Computed values

Within r2SCAN + SOC, Ba2Cu2ZrS5 in C2/m (remark: The undoped crystal's own electrons and holes change the coefficient by 10 μV/K or more up to 10¹⁹ per cm³ at 600 K and up to 10²⁰ at 900 K, and the second set's often at heavier doping and lower temperature too. Those values, of which some even have their sign reversed, hang on the gap, and on giving electrons and holes the same relaxation time. r2SCAN usually makes a gap too narrow. HSE06 gives these bands a gap of 0.95 eV) is found to have a undoped Seebeck coefficient (best conducting, 300 K) of -135 μV/K, a undoped Seebeck coefficient (best conducting, 600 K) of -172 μV/K, a undoped Seebeck coefficient (best conducting, 900 K) of -165 μV/K, a undoped Seebeck coefficient (second, 300 K) of -180 μV/K, a undoped Seebeck coefficient (second, 600 K) of 40 μV/K and a undoped Seebeck coefficient (second, 900 K) of 140 μV/K.